Computed values

Calculations on TaNb2In (P2/c) (2:2 superlattice) with DFT-PBEsol yield a computed E_gap of 0.00 eV. Calculations on Sc2Te3 (I41md) with hybrid DFT (HSE06) yield a computed E_gap of 2.39 eV. With HSE06+D3(BJ), we obtain for ordered Cd0.5Hg0.5O (P21/c) (2:2 superlattice) a computed E_gap of 1.11 eV. With DFT (r2SCAN), we obtain for GeSeS (Pmmn) (4:4 superlattice) a computed E_gap of 0.33 eV.